DFT results

Calculations on silicon-assisted abstraction RhCl(CO)2* + Si* → Rh(CO)2* + SiCl* on Rh(211) precovered with 3.7 Si per nm² (simulation cell of 1.07 nm² in the surface plane) with rev-vdW-DF2 (remark: this method missed its lab check on clean surfaces' barriers; the clean surface's value is doubtful) yield a coverage-induced shift of the transition-state energy from its clean-surface value, both relative to the gas phase of -0.31 eV.